{"compound": "Al7 Cu1", "space_group": "P4/mmm, No. 123", "method": "PET-OMat-S (machine-learned potential)", "mean atomic volume [Å³ per atom]": 15.7}
{"compound": "Al1 Li2", "space_group": "C2/m, No. 12", "method": "r2SCAN", "mean atomic volume [Å³ per atom]": 17.0}
{"compound": "WPd4", "space_group": "R-3m", "method": "HISS", "mean atomic volume [Å³ per atom]": 15.0}
{"compound": "Ga1 N1 Sc3", "space_group": "P6_3/mmc, No. 194", "method": "HSE06", "mean atomic volume [Å³ per atom]": 17.3}